Computed values

We ran r2SCAN ΔSCF on HSE06 geometries on an Al atom (bonded to 4 O at 1.71 to 1.86 Å; 2.8 Å from the defect's centre; 0.7 Å into the amorphous Al2O3 from the interface) at an O vacancy (charge +2; 0.5 Å into the amorphous Al2O3 from the interface) in a stack of amorphous Al2O3 on amorphous SiO2 (remark: atoms' shifts narrowly missed their lab check; one small model of the interface; includes a wider rearrangement of the stack; the frozen core made Al's shifts 12% off in test molecules) and found that its E_B − ⟨E_B⟩ for Al 2p (average taken inside the amorphous Al₂O₃ without the defect) is 1.28 eV.